First-principles data

Calculations on WSSe in P-6m2 (+2% biaxial strain in the (0001) plane) with DFT-LDA yield a direction-averaged hole mass mh (harmonic mean) of 0.637 mₑ.
With DFT (PBEsol), we obtain for YGaO3 in R32 (remark: doubtful) a direction-averaged hole mass mh (harmonic mean) of 1.984 mₑ.
Calculations on ScCu3In2O6 in C2/m with PBEsol+U (remark: doubtful) yield a direction-averaged hole mass mh (harmonic mean) of 2.774 mₑ.
With SCAN, we obtain for Li2NbBiO6 in R-3 (+2.25% biaxial strain in the (0001) plane) (remark: doubtful) a direction-averaged hole mass mh (harmonic mean) of 2.228 mₑ.
Calculations on CaPbF4 in P4/mmm with WC yield a direction-averaged hole mass mh (harmonic mean) of 2.417 mₑ.
With DFT (PBE), we obtain for Ba3Ti2ZrO9 in Cmmm (-1.6% biaxial strain in the (001) plane) (remark: doubtful) a direction-averaged hole mass mh (harmonic mean) of 1.243 mₑ.
With r2SCAN+rVV10, we obtain for NaSb2NbO6 in P4mm (at 4 GPa) a direction-averaged hole mass mh (harmonic mean) of 1.009 mₑ.
With DFT (PBEsol), we obtain for Tl3GeF7 in P4/mbm (+1.6% biaxial strain in the (001) plane) (remark: doubtful) a direction-averaged hole mass mh (harmonic mean) of 1.194 mₑ.
With GLLB-SC, we obtain for a 2D sheet of In2GaSb3Se9 a direction-averaged hole mass mh (harmonic mean) of 0.433 mₑ.
Calculations on a 2D sheet of Ge2SSe with DFT (PBE) yield a direction-averaged hole mass mh (harmonic mean) of 0.164 mₑ.
Calculations on MgZn4O5 in R3m (+0.5% biaxial strain in the (0001) plane) with DFT (r2SCAN) yield a direction-averaged hole mass mh (harmonic mean) of 0.704 mₑ.
With PBE+D3(BJ), we obtain for Janus SnSSe in P3m1 (+1% biaxial strain in the (0001) plane) a direction-averaged hole mass mh (harmonic mean) of 0.642 mₑ, an elastic strain energy of 1.882 meV per atom and a mean in-plane stress (negative in compression) of 1.226 GPa.
With DFT (r2SCAN), we obtain for Pb3STe2 in I4/mmm (-0.8% biaxial strain in the (001) plane) a direction-averaged hole mass mh (harmonic mean) of 0.143 mₑ, an elastic strain energy of 1.669 meV per atom and a mean in-plane stress (negative in compression) of -1.026 GPa.
Calculations on Zn2GaAl3O8 in Cm with DFT-LDA (remark: doubtful) yield a direction-averaged hole mass mh (harmonic mean) of 1.593 mₑ.
With DFT (PBEsol), we obtain for Mg5ZnO6 in Cmmm (at 2.5 GPa) a direction-averaged hole mass mh (harmonic mean) of 0.815 mₑ.
Calculations on AuBiCl4 in Cmmm with rev-vdW-DF2 (remark: doubtful) yield a direction-averaged hole mass mh (harmonic mean) of 1.278 mₑ.
With PBE+D3(BJ), we obtain for MoSeTe in R3m a direction-averaged hole mass mh (harmonic mean) of 1.054 mₑ, a Hill-averaged shear modulus GH of 39.36 GPa, a Young's modulus E in the Hill approximation of 94.59 GPa, a C11 of 159.2 GPa and a C12 of 36.09 GPa.
Calculations on rhombohedral CsGeBr3 in R3m with DFT (r2SCAN) yield a direction-averaged hole mass mh (harmonic mean) of 0.172 mₑ.
With DFT (PBE), we obtain for SnMgSSe in Pmm2 (on the lattice of PbMgSSe) a direction-averaged hole mass mh (harmonic mean) of 0.528 mₑ.
With DFT (PBEsol), we obtain for PbAl2TiO6 in I-42m (remark: doubtful) a direction-averaged hole mass mh (harmonic mean) of 0.783 mₑ.
Calculations on WMo3Te8 in Imm2 (-1.5% biaxial strain in the (010) plane, other dimensions held) with DFT-LDA yield a direction-averaged hole mass mh (harmonic mean) of 0.656 mₑ.
With DFT (PBEsol), we obtain for BaHgPbSe3 in P-6 a direction-averaged hole mass mh (harmonic mean) of 0.867 mₑ.
Calculations on a sheet of SnGeSb4Te8 with DFT (PBEsol) yield a direction-averaged hole mass mh (harmonic mean) of 0.350 mₑ.
With DFT-LDA, we obtain for In3GaP4 in R3m (+3% uniaxial strain along [0001], other dimensions held) (remark: doubtful: the gap is so narrow that the bands may be inverted) a direction-averaged hole mass mh (harmonic mean) of 0.089 mₑ.
With DFT (PBE), we obtain for BaPbHf2O6 in P4/mmm (at 5 GPa) (remark: doubtful) a direction-averaged hole mass mh (harmonic mean) of 1.616 mₑ.
With GFN1-xTB (tight binding), we obtain for NbReMo2Se8 in Imm2 (remark: doubtful: it relaxed to a cell whose proportions differ from the given one's by over 8%) a direction-averaged hole mass mh (harmonic mean) of 0.308 mₑ, a Hill-averaged shear modulus GH of 24.72 GPa, a Young's modulus E in the Hill approximation of 63.46 GPa and an isotropic Poisson ratio (VRH) of 0.284.
With DFT (PBE), we obtain for SrPbTi2O6 in Imm2 (+3% uniaxial strain along [001]) (remark: doubtful) a direction-averaged hole mass mh (harmonic mean) of 1.214 mₑ.
Calculations on LaLuAl2O6 in P-3m1 (+2.25% biaxial strain in the (11-20) plane) with DFT (r2SCAN) yield a direction-averaged hole mass mh (harmonic mean) of 1.945 mₑ, an elastic strain energy of 8.161 meV per atom and a mean in-plane stress (negative in compression) of 4.933 GPa.
With GLLB-SC, we obtain for Cu2Sc2S3Se in C2 (at 1.5 GPa) (remark: doubtful) a direction-averaged hole mass mh (harmonic mean) of 2.214 mₑ.
With DFT (PBE), we obtain for Bi2ScAlO6 in P4/mmm (at 6 GPa) (remark: doubtful) a direction-averaged hole mass mh (harmonic mean) of 1.424 mₑ.
Calculations on Pd3Nb2Se8 in Pbam with r2SCAN+rVV10 (remark: doubtful) yield a direction-averaged hole mass mh (harmonic mean) of 0.731 mₑ.
Calculations on RbNa5S6 in Amm2 with DFT (PBEsol) yield a direction-averaged hole mass mh (harmonic mean) of 1.281 mₑ.